Calculated properties

- orthorhombic UReB4 (010) surface (#65), 13.9 Å slab: r²SCAN surface energy 2.8 J/m2
- orthorhombic BaTeSe (100) surface (#44), 8.7 Å slab: MS-B86bl (remark: doubtful: it includes the strain energy of another functional's geometry) surface energy 0.4 J/m2
- orthorhombic Pt5Zn2Al (100) surface (#55), 5.4 Å slab: r²SCAN surface energy 1.9 J/m2
- tetragonal Mn2FePtNi2 (110) surface (#99), 5.8 Å slab: GGA-PBEsol surface energy 2.2 J/m2
- La2PdZn (P21/m), (110) surface, 10.6 Å film: GGA-PBEsol surface energy 1.1 J/m2
- tetragonal VPt (101) surface (#123), 6.6 Å slab: GGA-PBEsol surface energy 2.5 J/m2
- rhombohedral SrAu2Cu (10-10) surface (#166), 3.8 Å slab: GGA-PBEsol surface energy 1.1 J/m2
- orthorhombic zinc selenide (001) surface (#59), 8.0 Å slab: LDA (remark: doubtful: it includes the strain energy of another functional's geometry) surface energy 1.2 J/m2 [expt.: ZnSe (F-43m): surface energy = 0.6 J/m² ((110) face, fracture energy, fracture experiments)]
- orthorhombic HfZr2Rh2NiAl3 (010) surface (#38), 6.1 Å slab: r²SCAN+rVV10 surface energy 2.4 J/m2
- hexagonal Y2LuScO6 (11-20) surface (#187), 3.6 Å slab: MACE-MPA-0 (machine-learned potential) surface energy 1.0 J/m2
- Po (R-3m), (10-11) surface, 13.1 Å film: HSE (remark: doubtful: it includes the strain energy of another functional's geometry) surface energy 0.2 J/m2
- tetragonal NbIr2 (101) surface (#141), 7.7 Å slab: LDA (remark: doubtful: it includes the strain energy of another functional's geometry) surface energy 3.8 J/m2
- tetragonal Ta2AlO6 (001) surface (#136), 8.9 Å slab: r²SCAN+SOC (remark: doubtful: it includes the strain energy of another functional's geometry) surface energy 2.3 J/m2
- tetragonal Fe4Pt4Ni (100) surface (#139), 4.0 Å slab: EAM (force field) surface energy 3.0 J/m2
- orthorhombic Ga3NAsSb (010) surface (#44), 7.8 Å slab: MACE-MPA-0 (machine-learned potential) surface energy 0.3 J/m2
- tetragonal AgCuAl2Se4 (100) surface (#121), 11.2 Å slab: r²SCAN surface energy 1.0 J/m2
- trigonal Sr2NiCu3Si2 (11-20) surface (#156), 8.1 Å slab: r²SCAN surface energy 1.1 J/m2
- ScPt3Al2 (P63/mmc), (10-10) surface, 11.1 Å film: GAM (remark: doubtful: it includes the strain energy of another functional's geometry) surface energy 2.0 J/m2
- trigonal CdHgZnTe3 (11-20) surface (#156), 4.5 Å slab: r²SCAN surface energy 0.2 J/m2
- orthorhombic Ti2BN (100) surface (#63), 4.7 Å slab: SevenNet-l3i5 (machine-learned potential) surface energy 2.8 J/m2
- YbGa (Pm-3m), (110) surface, 12.4 Å film: PET-OMat-S (machine-learned potential) surface energy 1.0 J/m2
- cubic YScIrZn (110) surface (#216), 7.1 Å slab: GGA-PBEsol surface energy 1.3 J/m2
- tetragonal MnFe2PtNi2 (110) surface (#99), 7.4 Å slab: HISS (remark: not the ground state; doubtful: it includes the strain energy of another functional's geometry) surface energy 1.5 J/m2
- tetragonal Cu2Al (001) surface (#141), 16.7 Å slab: r²SCAN surface energy 1.6 J/m2